{"formula": "monoclinic HfO₂", "sg": "P2₁/c", "case": "Hf-site vacancy paired with an interstitial H atom, total magnetization (μB): 1 for q = 0, 0 for q = -1", "xc": "DD-r2SCAN", "remark": "such values missed their lab check", "emission width at 0 K (electron capture at charge 0) [eV]": 0.59}
{"formula": "Si2H6 adsorbed on Si(111), with one Cl on each top Si atom", "case": "coverage 0.87 per nm², intact", "xc": "r2SCAN+rVV10", "remark": "not checked against measurements; at best metastable, as a reacted form is lower in r2SCAN+rVV10", "adsorption energy (negative if bound) [eV]": -0.20}
{"formula": "α-Al₂O₃", "case": "Y dopant on an Al site paired with an O self-interstitial, charge +2, spin 1, about C1 symmetry, nucleus: Al with 6 O at 1.80 to 2.04 Å, 3.19 Å from the atom with the most spin", "xc": "PBEsol on HSE06 geometries", "quadrupole coupling eQVzz/h of ²⁷Al [MHz]": -5.64, "net spin on the atom (in its Voronoi cell) [electrons]": 0.014}
{"formula": "W(110) + 0.5 ML O (3-fold hollow, 2×1)", "case": "recoil ejection of WO from the surface, kick along the outward normal to the group WO as a whole with ligands that it shared with its neighbours, which has 10 W-W and 2 O-W bonds to the surface and whose W lies 1.20 Å below the highest atom, 1.13 nm² cell at 0 K", "xc": "r2SCAN molecular dynamics", "remark": "this method missed its lab check on differences between elements' cohesive energies; the threshold for a recoil of one of its atoms alone could be quite different", "threshold recoil energy (at which the W leaves as W) [eV]": 10.5}
{"formula": "α-quartz SiO₂", "sg": "P3₂21", "case": "interstitial K atom, charge 0, spin 1/2, about C1 symmetry, nucleus: Si with 4 O at 1.68 to 1.75 Å, with the most spin", "xc": "DD-PBE0 on HSE06 geometries", "remark": "this charge is never the stable one", "net spin on the atom (in its Voronoi cell) [electrons]": 0.591}
{"formula": "unsupported (110) nanosheet comprising 4 cationic layers of orthorhombic Pbcn-ZrO₂", "case": "top and bottom surfaces each with 2 H₂O added per 39 Å², Miller indices of the 5.0 × 5.6 × 5.2 Å cell", "xc": "LDA on r2SCAN+rVV10 geometries", "remark": "the same calculation in r2SCAN+rVV10 missed its lab check; the Pbcn crystal isn't quite a minimum; the bare film is only metastable; it may have no barrier to the lower form; only metastable", "energy change from the bare film (per H2O taken up, negative if favorable) [eV]": -1.983}
{"formula": "CH₃CH(CH₃)NCHCHNC(CH₂)CH₃ adsorbed on the NiSi (010) facet terminated by nickel and silicon (b axis shortest, c axis longest)", "xc": "rev-vdW-DF2", "remark": "this method missed its lab check on binding energies", "harmonic free energy of adsorption at 10 Pa (200 °C) [eV]": -2.46, "harmonic free energy of adsorption at 10 Pa (300 °C) [eV]": -2.12, "harmonic free energy of adsorption at 10 Pa (400 °C) [eV]": -1.77}
{"formula": "Rh solute at the Cu(111)∥bcc-Ta(110) CSL interface", "case": "1 solute per 0.78 nm², 14:10 surface unit cell match, twist angle 10.2°, Ta strain 3.1% and -2.7%", "xc": "DFT-PBEsol", "remark": "the same calculation in r2SCAN missed its lab check; an idealized interface, with no sites tried inside the Ta; the conductor would break within itself first", "Rice-Wang change in the work of separation per solute atom (negative if embrittling) (solute on the Ta fracture surface) [eV]": 0.06}
{"formula": "(111) face of bare iridium", "case": "ordered monolayer of the phosphonic acid C12H11O3P (R-PO(OH)2 → RPO3H* + ½ H2, R = biphenyl-4-yl)", "xc": "r2SCAN+rVV10 on rev-vdW-DF2 geometries", "remark": "not checked against measurements; a thicker slab probably binds a little more strongly; a small difference, which magnifies errors", "reaction energy per added molecule (on going from 3.93 to 4.49 per nm², negative if favourable) [eV]": -1.0, "reaction energy per added molecule (on going from 4.49 to 5.24 per nm², negative if favourable) [eV]": -1.8}
{"formula": "missing O atom with 2 F atoms added, near the boundary of amorphous HfO₂ on amorphous SiO₂", "case": "a-SiO₂ side of interface 1, d = 0.8 Å", "xc": "hybrid DFT (HSE06)", "remark": "one site in one model; not checked against measurements", "binding energy (positive if bound) relative to 2 separate atoms of interstitial F 4.8 Å into the amorphous SiO2 (Fermi level at mid-gap of amorphous HfO2) [eV]": 4.51, "binding energy (positive if bound) relative to 2 separate atoms of interstitial F 4.8 Å into the amorphous SiO2 (Fermi level at the CBM of amorphous HfO2) [eV]": -1.04}
{"formula": "amorphous multicomponent oxide with In, Ga and Zn cations in a mole ratio of 1:3:6", "case": "Ga atom (bonded to 4 O; 3.16 Å from the defect) at interstitial H (charge -1; as H on metal; nearest metals Zn at 1.7 Å, Zn at 1.8 Å, Zn at 1.9 Å, Zn at 2.4 Å and Ga at 3.1 Å)", "xc": "HSE06 on r2SCAN geometries", "remark": "such values missed their lab check; a learned potential made the glass; usually not the lowest form at this charge; includes a lasting rearrangement of the glass", "quadrupole coupling C_Q of ⁷¹Ga [MHz]": 8.6}
{"formula": "monoclinic Ga₂O₃", "case": "C dopant on an O site paired with a Ca dopant on a Ga site, charge 0, spin 1/2, on the O site with 3 Ga at a mean 1.91 Å and the Ga site with 6 O at a mean 2.00 Å, about C1 symmetry, nucleus: Ga with 6 O at 1.90 to 2.08 Å, 4.45 Å from the atom with the most spin", "xc": "DD-PBE0 on HSE06 geometries", "remark": "the isotropic part lacks core polarization", "isotropic ⁶⁹Ga hyperfine coupling a [MHz]": 20.0, "axial ⁶⁹Ga hyperfine coupling b (A∥ = a + 2b) [MHz]": 1.30}